HSE06 predicts that a Ga atom (bonded to 4 O at 1.84 to 1.90 Å; 2.0 Å from the defect's centre; 1.8 Å into the amorphous InGa3Zn2O8 from the interface) at C on O's site with added H (charge +7; 2.9 Å into the amorphous InGa3Zn2O8 from the interface) in a stack of a-HfO₂ on a-InGa₃Zn₂O₈ (remark: one small model of the interface; includes a wider rearrangement of the stack; an unsure alignment; atoms move off their sites) has an intrinsic-atomic-orbital (IAO) charge of Ga (ground state) of 1.11 e.
HSE06 predicts that a Ga atom (bonded to 3 N at 1.91 to 1.93 Å and 1 O at 2.03 Å; bonded to the added O; 1.0 Å into the GaN from the interface at the Ga face (0001) of GaN) at an N vacancy with added O (charge +1; 1.6 Å into the GaN from the interface at the Ga face (0001) of GaN) in a stack of epitaxial Al₀.₂₅Ga₀.₇₅N constrained to the in-plane lattice of its GaN(0001) substrate (remark: one small model of the interface; the alloy is an ordered stand-in) has an intrinsic-atomic-orbital (IAO) charge of Ga (ground state) of 0.90 e.
HSE06 predicts that a Ga atom (bonded to 4 O at 1.83 to 1.87 Å; 2.6 Å from the defect's centre; 6.1 Å into the amorphous In3GaZn2O8 from the interface) at an O vacancy (charge 0; 6.8 Å into the amorphous In3GaZn2O8 from the interface) in a stack of a-Al₂O₃ on a-In₃GaZn₂O₈ (remark: one small model of the interface; includes a wider rearrangement of the stack; atoms move off their sites) has an intrinsic-atomic-orbital (IAO) charge of Ga (ground state) of 1.03 e.
HSE06 gives an added Ga atom (bonded to 3 Ga at 2.38 to 2.49 Å and 1 Al at 2.41 Å; 4.9 Å into the Al0.25Ga0.75As from the interface) at Ga on As's site (charge -1; spin moment 1 μB; 4.9 Å into the Al0.25Ga0.75As from the interface) in a stack of epitaxial Al₀.₂₅Ga₀.₇₅As constrained to the in-plane lattice of its GaAs(001) substrate (remark: one small model of the interface; the alloy is an ordered stand-in; not converged with the cell's size) an intrinsic-atomic-orbital (IAO) charge of Ga (ground state) of -0.35 e.
HSE06 predicts that a Ga atom (bonded to 1 O at 1.84 Å, 2 N at 2.00 to 2.03 Å and 1 Ga at 2.61 Å; 1.8 Å from the defect's centre; 0.8 Å into the GaN from the interface) at an N vacancy (charge -1; 0.6 Å into the GaN from the interface) in a stack of SiO2 on GaN(1-100) (remark: one small model of the interface) has an intrinsic-atomic-orbital (IAO) charge of Ga (ground state) of 0.68 e.